First-principles data

| Crystal | System | Theory | Remark | Reaction energy from separated reactants to separated products [eV] |
|---|---|---|---|---|
| Si_2O≡Si dangling bond near the interface in Si(001)/SiO2/HfO2 | 0.6 Å into the Si from interface 1, the upper (001) face of Si against SiO2, total charge 0, reaction: Si• + HF → Si-F + H | LC-ωPBE | one path at one site in one model; not checked against measurements | -0.19 |
| Si dangling bond, Si_3 backbonds, near the SiO2/Si0.75Ge0.25(001) interface with Si0.75Ge0.25 pseudomorphic to Si | 0.8 Å into the Si0.75Ge0.25 from interface 2, total charge 0, reaction: Si• + H2 → Si-H + H | r2SCAN+rVV10 | one path at one site in one model; an end point may not be fully relaxed; the same calculation in HSE06 missed its lab check | 1.26 |